Simulation summary

r²SCAN run on In3Al13S21 (Cm) finished: C44 = 17.4 GPa, C55 = 17.5 GPa, C66 = 19.6 GPa, C15 = -3.2 GPa, C25 = 2.5 GPa, C35 = -3.2 GPa
r²SCAN run on Ge2SiSn (#122) finished: C11 = 117 GPa, C12 = 43.7 GPa, C13 = 44.8 GPa, C33 = 115 GPa, C44 = 60.1 GPa, C66 = 59.6 GPa
r2SCAN+U run on Ba2CrO6Sn (#139) finished: C11 = 319 GPa, C12 = 87.5 GPa, C13 = 95.0 GPa, C33 = 283 GPa, C44 = 115 GPa, C66 = 98.7 GPa
r2SCAN+rVV10 run on AuNbF10 (P-1) finished: C11 = 36.0 GPa, C12 = 11.8 GPa, C13 = 6.8 GPa, C22 = 21.8 GPa, C23 = 6.7 GPa, C33 = 25.0 GPa